First-principles data

crystal & symmetry & theory & result \\
\hline
KNa2Ag3Cl6 & C2/m & r2SCAN+rVV10 & ΔEf -1.4 eV per atom \\
CrGaNiO₄ & Imma & r2SCAN+U & effective mass of electrons 1.20 mₑ \\
ordered Zr₀.₅Ti₂.₅Co₂ & P4/mmm & r2SCAN meta-GGA & real dielectric function ε1(633 nm) 7.2; optical dielectric constant (imaginary part, 633 nm) 21 \\
Ca2Rh3IrGa4 & P-4m2 & r2SCAN meta-GGA & NN Ir–Ga separation 2.47 angstrom; NN Rh–Ga separation 2.47 angstrom; NN Ca–Rh separation 3.16 angstrom \\
SrNaAs & P6̄2m & r2SCAN+rVV10 & valence-band separation Ev1 − Ev2 0.12 eV \\
BaCr₃B₄O₁₂ & R32 & r2SCAN+U & Js 0.46 T; electron spin polarisation at εF 100 % \\
IrFeTi₂ & P4/mmm & r2SCAN meta-GGA & unsigned on-site spin magnetic moment (Ti, w/ SOC) 0.45 μ_B; unsigned on-site spin magnetic moment (Fe, w/ SOC) 2.03 μ_B; unsigned on-site spin magnetic moment (Ir, w/ SOC) 0.18 μ_B; total spin magnetization with SOC 0.88 μB per formula unit \\
BaAlSi & P63/mmc & r2SCAN meta-GGA & ΔEf -0.5 eV per atom \\